crystal; symmetry; method; result
CuPdTa₃; I4mm; r²SCAN; "unscreened plasma energy of the conduction electrons 4.45 eV; lowest unscreened intraband plasma energy over electric-field directions 2.71 eV; lowest plasmon energy 20.32 eV; αs (opaque sample) 42 %; fraction of daylight transmitted by a 10-nm-thick film 19 %; spectral width of the hyperbolic regime 0.00 eV"
CuCa₂P; Amm2; r²SCAN; "unscreened plasma energy of the conduction electrons 1.49 eV; lowest unscreened intraband plasma energy over electric-field directions 1.06 eV; lowest plasmon energy 13.12 eV; αs (opaque sample) 62 %; fraction of daylight transmitted by a 10-nm-thick film 40 %; spectral width of the hyperbolic regime 0.00 eV"
Al₂TbGe₂; P-3m1; r²SCAN; "unscreened plasma energy of the conduction electrons 4.80 eV; lowest unscreened intraband plasma energy over electric-field directions 1.84 eV; lowest plasmon energy 15.45 eV; onset of interband transitions 0.34 eV; αs (opaque sample) 48 %; fraction of daylight transmitted by a 10-nm-thick film 28 %"
GaCo₂Mg; P4/mmm; r²SCAN; "unscreened plasma energy of the conduction electrons 3.71 eV; lowest plasmon energy 16.11 eV; αs (opaque sample) 46 %; fraction of daylight transmitted by a 10-nm-thick film 23 %; mean imaginary part of the interband dielectric function from 800 to 2500 nm 23"
Mo₅Ta; Cmmm; r²SCAN; "unscreened plasma energy of the conduction electrons 7.48 eV; lowest unscreened intraband plasma energy over electric-field directions 7.37 eV; lowest plasmon energy 11.04 eV; αs (opaque sample) 34 %; fraction of daylight transmitted by a 10-nm-thick film 15 %; spectral width of the hyperbolic regime 0.00 eV"
AlIr₄Y₂Ge₃; P-4m2; r²SCAN; "unscreened plasma energy of the conduction electrons 3.95 eV; lowest unscreened intraband plasma energy over electric-field directions 2.95 eV; lowest plasmon energy 19.12 eV; αs (opaque sample) 45 %; fraction of daylight transmitted by a 10-nm-thick film 28 %; spectral width of the hyperbolic regime 0.00 eV"
PdBaAs₂; Cmcm; r²SCAN; "unscreened plasma energy of the conduction electrons 3.79 eV; lowest unscreened intraband plasma energy over electric-field directions 2.03 eV; lowest plasmon energy 12.11 eV; plasmonic figure of merit −ε′/ε″ at 633 nm 0.19; αs (opaque sample) 46 %; fraction of daylight transmitted by a 10-nm-thick film 46 %"
AlGa₂Mg₂; P4/mbm; r²SCAN; "unscreened plasma energy of the conduction electrons 7.47 eV; lowest unscreened intraband plasma energy over electric-field directions 7.23 eV; lowest plasmon energy 13.55 eV; plasmonic figure of merit −ε′/ε″ at 633 nm 0.33; αs (opaque sample) 24 %; fraction of daylight transmitted by a 10-nm-thick film 11 %"
La5Si2B8; P4/mbm; r²SCAN; "unscreened plasma energy of the conduction electrons 2.46 eV; lowest unscreened intraband plasma energy over electric-field directions 0.99 eV; lowest plasmon energy 14.53 eV; αs (opaque sample) 52 %; fraction of daylight transmitted by a 10-nm-thick film 30 %; spectral width of the hyperbolic regime 0.00 eV"
AuZr₄Ge; P4/mcc; r²SCAN; "unscreened plasma energy of the conduction electrons 3.00 eV; lowest unscreened intraband plasma energy over electric-field directions 2.49 eV; lowest plasmon energy 15.73 eV; plasmonic figure of merit −ε′/ε″ at 633 nm 0.09; αs (opaque sample) 41 %; fraction of daylight transmitted by a 10-nm-thick film 26 %"
ZnIr₂Y₃; P4/mmm; r²SCAN; "unscreened plasma energy of the conduction electrons 4.85 eV; lowest unscreened intraband plasma energy over electric-field directions 3.73 eV; lowest plasmon energy 12.68 eV; plasmonic figure of merit −ε′/ε″ at 633 nm 0.52; αs (opaque sample) 40 %; fraction of daylight transmitted by a 10-nm-thick film 40 %"
Ta5Ga3B; P63/mcm; r²SCAN; "unscreened plasma energy of the conduction electrons 2.86 eV; lowest unscreened intraband plasma energy over electric-field directions 2.55 eV; lowest plasmon energy 19.96 eV; αs (opaque sample) 46 %; fraction of daylight transmitted by a 10-nm-thick film 19 %; spectral width of the hyperbolic regime 0.00 eV"
ReNbCe₂N₆; P2₁/c; r²SCAN; "unscreened plasma energy of the conduction electrons 2.62 eV; lowest unscreened intraband plasma energy over electric-field directions 2.36 eV; lowest plasmon energy 13.90 eV; αs (opaque sample) 55 %; fraction of daylight transmitted by a 10-nm-thick film 30 %; spectral width of the hyperbolic regime 0.00 eV"
Ba3O2F; Immm; r²SCAN; "unscreened plasma energy of the conduction electrons 3.94 eV; lowest unscreened intraband plasma energy over electric-field directions 3.86 eV; lowest plasmon energy 2.13 eV; width of the transparency window above the plasmon 2.37 eV; plasmonic figure of merit −ε′/ε″ at 633 nm 2.4; αs (opaque sample) 42 %"
AlMo₈V₂; C2/m; r²SCAN; "unscreened plasma energy of the conduction electrons 3.27 eV; lowest unscreened intraband plasma energy over electric-field directions 3.05 eV; lowest plasmon energy 23.74 eV; plasmonic figure of merit −ε′/ε″ at 633 nm 0.10; αs (opaque sample) 34 %; fraction of daylight transmitted by a 10-nm-thick film 14 %"
CaIrSn5; P4/mmm; r²SCAN; "unscreened plasma energy of the conduction electrons 4.31 eV; lowest plasmon energy 14.27 eV; plasmonic figure of merit −ε′/ε″ at 633 nm 0.10; αs (opaque sample) 37 %; fraction of daylight transmitted by a 10-nm-thick film 16 %; spectral width of the hyperbolic regime 0.00 eV"
Ga₂Sc₄O; P2₁/m; r²SCAN; "unscreened plasma energy of the conduction electrons 1.59 eV; lowest unscreened intraband plasma energy over electric-field directions 0.98 eV; lowest plasmon energy 13.75 eV; plasmonic figure of merit −ε′/ε″ at 633 nm 0.24; αs (opaque sample) 47 %; fraction of daylight transmitted by a 10-nm-thick film 34 %"
Al₂SrBaSi₂; P-3m1; r²SCAN; "unscreened plasma energy of the conduction electrons 3.51 eV; lowest unscreened intraband plasma energy over electric-field directions 2.56 eV; lowest plasmon energy 11.73 eV; αs (opaque sample) 60 %; fraction of daylight transmitted by a 10-nm-thick film 39 %; spectral width of the hyperbolic regime 0.11 eV"
Ru2AlGe; P4/mmm; r²SCAN; "unscreened plasma energy of the conduction electrons 6.43 eV; lowest plasmon energy 1.59 eV; width of the transparency window above the plasmon 0.00 eV; αs (opaque sample) 45 %; fraction of daylight transmitted by a 10-nm-thick film 39 %; spectral width of the hyperbolic regime 0.00 eV"
Pd9Au2In; P4/mmm; r²SCAN; "unscreened plasma energy of the conduction electrons 5.03 eV; lowest unscreened intraband plasma energy over electric-field directions 4.58 eV; plasmonic figure of merit −ε′/ε″ at 633 nm 0.66; αs (opaque sample) 30 %; fraction of daylight transmitted by a 10-nm-thick film 27 %; spectral width of the hyperbolic regime 0.00 eV"
Sc12NbC7; R-3; r²SCAN; "unscreened plasma energy of the conduction electrons 1.56 eV; lowest plasmon energy 13.14 eV; αs (opaque sample) 56 %; fraction of daylight transmitted by a 10-nm-thick film 38 %; spectral width of the hyperbolic regime 0.00 eV; mean imaginary part of the interband dielectric function from 800 to 2500 nm 20"
PtRh₂; P-3m1; r²SCAN; "unscreened plasma energy of the conduction electrons 8.44 eV; lowest unscreened intraband plasma energy over electric-field directions 7.77 eV; plasmonic figure of merit −ε′/ε″ at 633 nm 1.1; αs (opaque sample) 17 %; fraction of daylight transmitted by a 10-nm-thick film 12 %; spectral width of the hyperbolic regime 0.00 eV"
SnAuTi₂; P4/mmm; r²SCAN; "unscreened plasma energy of the conduction electrons 3.17 eV; lowest unscreened intraband plasma energy over electric-field directions 1.33 eV; lowest plasmon energy 14.56 eV; αs (opaque sample) 49 %; fraction of daylight transmitted by a 10-nm-thick film 25 %; spectral width of the hyperbolic regime 0.00 eV"
Ir₂Ni₄NbTa; Amm2; r²SCAN; "unscreened plasma energy of the conduction electrons 2.24 eV; lowest unscreened intraband plasma energy over electric-field directions 1.72 eV; lowest plasmon energy 15.13 eV; αs (opaque sample) 40 %; fraction of daylight transmitted by a 10-nm-thick film 11 %; spectral width of the hyperbolic regime 0.00 eV"
AgAu2Zn; Immm; r²SCAN; "unscreened plasma energy of the conduction electrons 8.19 eV; lowest unscreened intraband plasma energy over electric-field directions 7.92 eV; plasmonic figure of merit −ε′/ε″ at 633 nm 2.1; αs (opaque sample) 20 %; fraction of daylight transmitted by a 10-nm-thick film 40 %; spectral width of the hyperbolic regime 0.00 eV"
GaZn₅Ag₄; P4/mmm; r²SCAN; "unscreened plasma energy of the conduction electrons 8.42 eV; lowest unscreened intraband plasma energy over electric-field directions 8.05 eV; lowest plasmon energy 10.45 eV; plasmonic figure of merit −ε′/ε″ at 633 nm 1.9; αs (opaque sample) 15 %; fraction of daylight transmitted by a 10-nm-thick film 20 %"
Al₄Ir₅Zr; P4/mmm; r²SCAN; "unscreened plasma energy of the conduction electrons 5.21 eV; lowest unscreened intraband plasma energy over electric-field directions 4.89 eV; lowest plasmon energy 23.91 eV; αs (opaque sample) 48 %; fraction of daylight transmitted by a 10-nm-thick film 28 %; spectral width of the hyperbolic regime 0.00 eV"
ZnAg₃Y₂; Pmm2; r²SCAN; "unscreened plasma energy of the conduction electrons 4.52 eV; lowest unscreened intraband plasma energy over electric-field directions 4.03 eV; lowest plasmon energy 11.54 eV; plasmonic figure of merit −ε′/ε″ at 633 nm 1.2; αs (opaque sample) 29 %; fraction of daylight transmitted by a 10-nm-thick film 42 %"
NbZnGa2; P4/mmm; r²SCAN; "unscreened plasma energy of the conduction electrons 6.06 eV; lowest plasmon energy 15.82 eV; αs (opaque sample) 43 %; fraction of daylight transmitted by a 10-nm-thick film 31 %; spectral width of the hyperbolic regime 0.00 eV; mean imaginary part of the interband dielectric function from 800 to 2500 nm 22"
Au₄Sn₂GeBi; I4/mmm; r²SCAN; "unscreened plasma energy of the conduction electrons 8.63 eV; lowest unscreened intraband plasma energy over electric-field directions 8.56 eV; lowest plasmon energy 10.09 eV; plasmonic figure of merit −ε′/ε″ at 633 nm 1.2; αs (opaque sample) 15 %; fraction of daylight transmitted by a 10-nm-thick film 15 %"
Al₈Zr₃Y; P3m1; r²SCAN; "unscreened plasma energy of the conduction electrons 2.42 eV; lowest plasmon energy 15.86 eV; αs (opaque sample) 42 %; fraction of daylight transmitted by a 10-nm-thick film 18 %; spectral width of the hyperbolic regime 0.00 eV; mean imaginary part of the interband dielectric function from 800 to 2500 nm 41"
Ir₄CaGe₆; I-42m; r²SCAN; "unscreened plasma energy of the conduction electrons 3.05 eV; lowest unscreened intraband plasma energy over electric-field directions 1.30 eV; lowest plasmon energy 19.18 eV; αs (opaque sample) 57 %; fraction of daylight transmitted by a 10-nm-thick film 27 %; spectral width of the hyperbolic regime 0.05 eV"